Calculated properties

At the r²SCAN+rVV10//rev-vdW-DF2 level, the reaction Mo(acac)* + O* → Mo(CH3C(O)CHC(CH2)O)* + OH* on Mo(321) (acac: acetylacetonate) (remark: the same calculation in rev-vdW-DF2 missed its lab check; the barrier may be too low, as DFT didn't follow the whole path) shows an Ea relative to separately adsorbed reactants of 1.25 eV.

At the RPBE//rev-vdW-DF2 level, the step in which adsorbed IrF₂ and adsorbed H react to give adsorbed IrF and adsorbed HF on Ir(111) shows an Ea relative to separately adsorbed reactants of 0.40 eV.

At the optB88-vdW//rev-vdW-DF2 level, the reaction Co(iPr-amd)2* + H* → Co(iPr-amd)* + HiPr-amd* on Si-terminated CoSi2(111) (HiPr-amd: N,N'-diisopropylacetamidine, iPr-amd: N,N'-diisopropylacetamidinate) (remark: the same calculation in rev-vdW-DF2 missed its lab check; the path may rise further; the barrier may be far too high, as the path may not begin at the reactant's lowest pose; only an estimate, as no saddle converged) shows an Ea relative to separately adsorbed reactants of 1.28 eV.

According to RPBE//rev-vdW-DF2, the reaction Co(Cp)* + O* → Co* + cyclo[CH(O)CHCHCHCH]* on Co(0001) (remark: the saddle is only one stage's, and another may be higher; a lower path, on which other bonds change too, may exist; DFT didn't follow the whole path) has an Ea relative to separately adsorbed reactants of 3.04 eV.

According to RPBE//rev-vdW-DF2, Ta(CH₃)I₄(a) + H(a) → TaI₄(a) + CH₄(a) on Al₃Ta(110) (Al-terminated) has an Ea relative to separately adsorbed reactants of 0.68 eV.

According to r²SCAN+rVV10//rev-vdW-DF2, the Rh(111) surface reaction C₆H₆* + O* → c-CCHCHCHCHCH* + OH* (remark: the same calculation in rev-vdW-DF2 missed its lab check; the slab's lower magnetic state isn't used) has an Ea relative to separately adsorbed reactants of 1.81 eV.

According to rev-vdW-DF2, Al(N(CH₃)₂)2 + TiBr₄ → Al(N(CH₃)₂)2Br + TiBr₃ (all species adsorbed, γ-TiAl(110), Al termination) (remark: this method missed its lab check; the program warned about an electronic state; close to its periodic image, so may depend on the cell's size; a lower minimum lies just before the saddle) has an Ea relative to separately adsorbed reactants of 0.25 eV.

At the RPBE//rev-vdW-DF2 level, the reaction of surface-bound Si₃H₈ with one bromine adatom to yield SiH₃SiH₂SiH₂ and HBr, both adsorbed, on the Si-terminated (210) face of TiSi (b axis shortest, a axis longest) (remark: an adsorbate has partly split; a lower path, on which other bonds change too, may exist) shows an Ea relative to separately adsorbed reactants of 1.61 eV.

At the r²SCAN+rVV10//rev-vdW-DF2 level, the reaction Ti(N(CH3)2)2Cl* + Al(CH3)3Cl* → Ti(N(CH3)2)2(CH3)Cl* + Al(CH3)2Cl* on Al-terminated Al3Ti(110) (remark: the same calculation in rev-vdW-DF2 missed its lab check; may include the slab's own magnetism) shows an Ea relative to separately adsorbed reactants of 1.24 eV.

At the RPBE//rev-vdW-DF2 level, the step in which adsorbed CH₃CH and adsorbed O react to give adsorbed CH₃C and adsorbed OH on Ru(0001) shows an Ea relative to separately adsorbed reactants of 1.50 eV.

At the optB88-vdW//rev-vdW-DF2 level, the reaction MoBr* + H* → Mo* + HBr* on Si-terminated tetragonal MoSi2(112) (remark: the same calculation in rev-vdW-DF2 missed its lab check) shows an Ea relative to separately adsorbed reactants of 2.67 eV.

At the r²SCAN+rVV10//rev-vdW-DF2 level, the reaction CHCHCHO* + O* → CCHCHO* + OH* on Cu(111) (remark: the same calculation in rev-vdW-DF2 missed its lab check) shows an Ea relative to separately adsorbed reactants of 1.01 eV.